Calculated properties

NbW3S7Se [P3m1, No. 156], neutral vacancy on the sulfur sublattice (site 7 of 7), 36-atom supercell / rev-vdW-DF2 (remark: doubtful: the average over energy may be far from the value at the Fermi level itself, and can even change the other way) / D(E) averaged from about 0.4 eV below to about 0.4 eV above E_F: 0.210 states/eV per atom
NbMoSSe3 [P3m1, No. 156], neutral vacancy on the selenium sublattice (site 1 of 3), 24-atom supercell / PBE+D2 / D(E) averaged from about 0.4 eV below to about 0.4 eV above E_F: 0.290 states/eV per atom
R8 Ge, substitutional silicon impurity (site 1 of 2), 1-in-32 replacement / DFT-PBEsol / D(E) averaged from about 0.4 eV below to about 0.4 eV above E_F: 0.144 states/eV per atom
ZnGeAs2 [R3m, No. 160], neutral arsenic antisite on the germanium site, 28-atom supercell / DFT-PBE / D(E) averaged from about 0.4 eV below to about 0.4 eV above E_F: 0.193 states/eV per atom
1T-TiS2, +1.5% biaxial strain in the (0001) plane / PBE+D3(BJ) (remark: doubtful) / D(E) averaged from about 0.4 eV below to about 0.4 eV above E_F: 0.210 states/eV per atom
Ti5C2N3 [C2/m, No. 12] / DFT-PBE / D(E) averaged from about 0.4 eV below to about 0.4 eV above E_F: 0.334 states/eV per atom
fcc Ir [Fm-3m, No. 225], substitutional iron impurity, 1-in-27 replacement / DFT-PBEsol / D(E) averaged from about 0.4 eV below to about 0.4 eV above E_F: 0.895 states/eV per atom / spin polarisation in the vicinity of the Fermi level: 4.33 % / total magnetization of the cell: 1.614 Bohr magnetons / maximum atom-resolved spin moment: 2.127 Bohr magnetons
GeSi9C2 [Cm, No. 8], aluminum substituting for silicon (site 4 of 9), 1-in-18 replacement / DFT-r2SCAN / D(E) averaged from about 0.4 eV below to about 0.4 eV above E_F: 0.115 states/eV per atom
CoNi4Si10 [Immm, No. 71] / DFT-PBE / D(E) averaged from about 0.4 eV below to about 0.4 eV above E_F: 0.234 states/eV per atom
Ta6CN2 [P312, No. 149] / DFT-PBEsol / D(E) averaged from about 0.4 eV below to about 0.4 eV above E_F: 0.306 states/eV per atom / VRH shear modulus G: 160.7 GPa / E_Hill: 408.8 GPa / maximum zone-centre phonon frequency ω_max of the modelled cell: 699.5 cm-1 / excess enthalpy over a mechanical mixture of P-31m Ta2N and P-31m Ta2C: -28.10 meV/atom / ν_H: 0.272
MnCoPdNi [Pmmm, No. 47], zinc substituting for nickel, x_Zn = 25% / DFT-PBE / D(E) averaged from about 0.4 eV below to about 0.4 eV above E_F: 1.074 states/eV per atom / spin polarisation in the vicinity of the Fermi level: -31.04 % / total magnetization of the cell: 23.2 Bohr magnetons / maximum atom-resolved spin moment: 3.381 Bohr magnetons
ReO3 [P6322, No. 182], +1.5% biaxial strain in the (0001) plane / DFT-PBEsol (remark: doubtful: the average over energy may be far from the value at the Fermi level itself, and can even change the other way) / D(E) averaged from about 0.4 eV below to about 0.4 eV above E_F: 0.261 states/eV per atom
YHfFe4 [F-43m], neutral Fe vacancy, 24-atom cell / DFT-PBEsol / D(E) averaged from about 0.4 eV below to about 0.4 eV above E_F: 0.992 states/eV per atom / spin polarisation in the vicinity of the Fermi level: -14.23 % / total magnetization of the cell: 21.31 Bohr magnetons / maximum atom-resolved spin moment: 1.761 Bohr magnetons
PdNiGeSi [P21/m, No. 11], neutral germanium antisite on the palladium site, 32-atom supercell / DFT-PBE / D(E) averaged from about 0.4 eV below to about 0.4 eV above E_F: 0.369 states/eV per atom
FePtPd2Ni4 [P4mm, No. 99], neutral vacancy on the nickel sublattice (next to 4 Ni, 4 Pd and 4 Pt), 32-atom supercell / DFT-r2SCAN / D(E) averaged from about 0.4 eV below to about 0.4 eV above E_F: 0.866 states/eV per atom / spin polarisation in the vicinity of the Fermi level: -60.89 % / total magnetization of the cell: 28.56 Bohr magnetons / maximum atom-resolved spin moment: 3.263 Bohr magnetons
Nb4C3N [P-6m2], W substituting for Nb (next to 6 C), 25% W / DFT-PBE / D(E) averaged from about 0.4 eV below to about 0.4 eV above E_F: 0.533 states/eV per atom
Nb2Si3C5 [Cm, No. 8] / DFT-PBEsol / D(E) averaged from about 0.4 eV below to about 0.4 eV above E_F: 0.487 states/eV per atom
Ge3Sn [C2/m, No. 12] / DFT-PBEsol / D(E) averaged from about 0.4 eV below to about 0.4 eV above E_F: 0.127 states/eV per atom
ZrP2 [Pnma, No. 62] / DFT (LDA) / D(E) averaged from about 0.4 eV below to about 0.4 eV above E_F: 0.185 states/eV per atom
La3Al11 [C2/m, No. 12] / DFT-r2SCAN / D(E) averaged from about 0.4 eV below to about 0.4 eV above E_F: 0.330 states/eV per atom
Co3NiB2 [Cmmm, No. 65], platinum substituting for cobalt (site 3 of 3), x_Pt = 16.7% / rVV10 / D(E) averaged from about 0.4 eV below to about 0.4 eV above E_F: 0.979 states/eV per atom / spin polarisation in the vicinity of the Fermi level: -35.86 % / total magnetization of the cell: 4.112 Bohr magnetons / maximum atom-resolved spin moment: 0.931 Bohr magnetons
Ti5Ge3 [P63/mcm, No. 193], neutral interstitial carbon, 32-atom supercell / PW91 / D(E) averaged from about 0.4 eV below to about 0.4 eV above E_F: 0.694 states/eV per atom
C15 HfV2 [Fd-3m], Ti substituting for V, 1 in 16 / PW91 (remark: doubtful) / D(E) averaged from about 0.4 eV below to about 0.4 eV above E_F: 1.912 states/eV per atom
Pd3Zn [P63/mmc, No. 194], neutral vacancy on the zinc sublattice, 24-atom supercell / rev-vdW-DF2 (remark: doubtful) / D(E) averaged from about 0.4 eV below to about 0.4 eV above E_F: 0.912 states/eV per atom
ScNbInC [P-6m2, No. 187], neutral vacancy on the indium sublattice (next to 6 In and 6 Sc), 32-atom supercell / DFT-PBEsol / D(E) averaged from about 0.4 eV below to about 0.4 eV above E_F: 0.403 states/eV per atom
MoNbSe4 [P-6m2, No. 187], iron substituting for molybdenum, 1-in-4 replacement / DFT-PBE / D(E) averaged from about 0.4 eV below to about 0.4 eV above E_F: 0.575 states/eV per atom / total magnetization of the cell: 0.000 Bohr magnetons / maximum atom-resolved spin moment: 0.000 Bohr magnetons
HfTiSe4 [P-3m1], neutral Se vacancy (next to 3 Ti), 24-atom cell / r2SCAN+D3(BJ) / D(E) averaged from about 0.4 eV below to about 0.4 eV above E_F: 0.422 states/eV per atom
Ni7Sn4 [P-6m2, No. 187], neutral vacancy on the tin sublattice (8-fold site), 33-atom supercell / DFT-r2SCAN / D(E) averaged from about 0.4 eV below to about 0.4 eV above E_F: 0.624 states/eV per atom
CsCl-type LiPd [Pm-3m, No. 221] / RPBE / D(E) averaged from about 0.4 eV below to about 0.4 eV above E_F: 0.316 states/eV per atom
Hf2ZrCN2 [P3m1], Cl substituting for C, 1 in 4 / DFT-PBE / D(E) averaged from about 0.4 eV below to about 0.4 eV above E_F: 0.283 states/eV per atom
pyrite-type PdSe2 / PW91 / D(E) averaged from about 0.4 eV below to about 0.4 eV above E_F: 0.564 states/eV per atom
Ag3Al5 [Amm2, No. 38], neutral vacancy on the aluminum sublattice (site 1 of 4), 32-atom supercell / DFT-PBEsol / D(E) averaged from about 0.4 eV below to about 0.4 eV above E_F: 0.335 states/eV per atom